Compound  System  Method  Remark  Bader atomic charge q(Mo) in the electronic ground state [e]  Bader charge of Mo with the core hole (hole charge included) [e]
Mo(110)-(2×1) with 0.5 ML of O in threefold hollow sites  surface Mo atom (bonded to 2 O and 10 Mo, and to O of the adsorbate; 1.1 Å below the adsorbate-free surface's top heavy atom) beside reacted SiMe3(OEt) (split into C3H9Si (on O) and C2H5O (on Mo)), coverage = 0.89/nm2  r²SCAN on r²SCAN+rVV10 geometries  other products may be lower  0.69  0.25